MgTiFe4 (space group F-43m), Nb substituting for Ti, 1 in 4 | optB88-vdW (remark: doubtful) | N(E) within ~0.4 eV of E_F: 0.855 states/eV per atom | spin polarization near E_F: -1.14 % | total spin moment per cell: 23.47 μB | highest spin moment of any atom: 1.772 μB
Nb₂Ni₂GeSi (space group Pmc2₁), (110) surface plane, film thickness 9.8 Å | HSE06 | E_vac − E_F: 3.52 eV
FeCoNi₃ (space group R3m) | MEAM (force field) | bulk modulus K: 197 GPa
LiAgMoO₄ (space group I4̄), (100) surface plane, film thickness 5.0 Å | HSE06 | E_surf: 0.24 J/m^2
LaRh₆Se₈ (space group R3̄), B-on-Se substitution (BSe) (3-fold site), 1 of 16 replaced | r²SCAN-L (remark: doubtful: it includes the strain energy of another functional's geometry) | substitution energy: 1.88 eV
RbHS (rubidium hydrosulfide) (space group P2₁/m) | PET-MAD-S 1.6+D3(BJ) (machine-learned potential) | formation enthalpy: -0.96 eV/atom [measured: RbHS (R-3m): formation enthalpy = -62.4 kcal/mol (298 K)]
Pd₄Ag₃Ga (space group I4/mmm), (100) surface plane, film thickness 8.3 Å | r2SCAN | N(E) within ~0.2 eV of E_F: 0.288 states/eV per atom
Pt₅Ni₄ (space group C2/m) | HSE06 | net spin moment: 0.71 μB per atom
Ni3Fe (space group R-3m), (11-20) surface, 3.7 Å film | EAM (force field) | E_surf: 2.00 J/m^2
In₂B₂As₃Sb (space group Cm) | MACE-MPA-0 (machine-learned potential) (remark: doubtful: it relaxed to a cell whose proportions differ from the given one's by over 8%) | θ_D from elastic constants: 208.3 K
SrAl₂Te₄ (space group I422), (100) surface plane, film thickness 4.1 Å | HSE06 | E_surf: 0.17 J/m^2
Hf₃Rh₂NiInAl₂ (space group Cm), neutral Hf monovacancy (VHf) (site 2 of 2), cell size N_atoms = 27 | OFR2 | N(E) within ~0.4 eV of E_F: 0.583 states/eV per atom
YSc₃Sb₄ (space group Cmmm) | WC | N(E) within ~0.4 eV of E_F: 0.196 states/eV per atom
Ba₄BiTeO (space group Cmcm) | r²SCAN+SOC | N(E) within ~0.4 eV of E_F: 0.674 states/eV per atom
Pb₂TeO₅ (space group C2/m) | AM05 | direction-averaged hole mass m_h (harmonic mean): 1.496 m_0
BaCaZnS3 (space group Cmcm), Ga substituting for Zn, 1 in 6 | AM05 (remark: doubtful: it includes the strain energy of another functional's geometry) | substitution energy: 0.99 eV
GeSi₁₃ (space group Cm), As-on-Si substitution (AsSi) (site 7 of 7), 1 of 65 replaced | r2SCAN | substitution energy: 0.51 eV
Pd2NiAu (space group R-3m), (10-10) surface, 4.8 Å film | HSE06 | E_vac − E_F: 4.96 eV
NaH3ZnO3 (space group P42bc), (110) surface, 7.6 Å film | HSE06 | separation of the film's two opposite outermost atomic planes: 8.007 Å | minimum nearest-neighbour distance: 0.955 Å
HfRh4Zn2Si (space group P4/mmm), As substituting for Si, 1 in 4 | r2SCAN | lattice constant a: 4.169 Å | cell length c: 6.458 Å | average distance from the impurity site to the 8 nearest atoms: 2.566 Å | ΔV_atom/V_atom: 0.828 %
Pt₄Pd₅Zn₄ (space group I4/m), (110) surface plane, film thickness 13.7 Å | PBEsol | N(E) within ~0.2 eV of E_F: 0.620 states/eV per atom
Ti₂Ni (space group I4/mcm) | HSE06 (remark: doubtful: it includes the strain energy of another functional's geometry) | formation enthalpy: -0.21 eV/atom [measured: Ti2Ni (Fd-3m): formation enthalpy = -20 kcal/mol (298 K)]
Ba2CaCr2O6 (space group I4/mmm), neutral Ba vacancy, 44-atom cell | r2SCAN | total spin moment per cell: 22 μB | highest spin moment of any atom: 2.386 μB
VO (vanadium monoxide) (space group R3̄m), (112̄0) surface plane, film thickness 7.9 Å | PBEsol (remark: doubtful) | E_vac − E_F: 3.41 eV